formula & case & theory & d$_{min}$(Si_ads···O_surf), nonbonded [Å] & largest change in Si–Si bond distance upon adsorption [Å] & largest change in d(Si–H) from the free to the adsorbed molecule [Å] \\
\hline
Si$_{2}$H$_{6}$ adsorbed on α-quartz SiO$_{2}$(0001) with 9.7 × 10¹⁴ geminal silanols per cm² & coverage 0.70 per nm², intact & r²SCAN+rVV10 & 3.30 & 0.004 & -0.001 \\